Simulation summary

hexagonal scandium aluminate (P6$_3$cm)
functional: r²SCAN
density: 3.89 g/cm³
cohesive energy (E$_{coh}$): 6.80 eV per atom
experiment: ScAlO3 (perovskite, Pnma): density = 4.28 g/cm³

monoclinic Ba$_5$Hf$_3$Sb$_2$O$_{15}$ (C2/m)
functional: r²SCAN
density: 7.60 g/cm³
energy relative to the most stable decomposition products: 35 meV per atom
cohesive energy (E$_{coh}$): 6.15 eV per atom